G0W0@r²SCAN (with r²SCAN's spin-orbit coupling added) run on LaRhS3 (space group Pnma) finished: theoretical smallest direct gap from G0W0 with spin-orbit coupling = 1.46 eV, theoretical difference between the direct and fundamental band gaps (G0W0+SOC) = 0.07 eV
the study of doping limits (r²SCAN+rVV10, against HSE06's band edges) run on MgCd₂S₃ (space group Cmc2₁) finished: EC − EF at the n-type doping limit = -0.43 eV, p-type Fermi level limit above Ev = 0.13 eV, lower of the n-type and p-type doping limits = -0.43 eV
vdW-DF3-opt2 run on BiInS (space group C2/m) finished: V/N = 29.4 Å³ per atom
r²SCANh run on Cd₁₅Be₈RuO₂₄ (space group P1) finished: formation energy = -1.69 eV per atom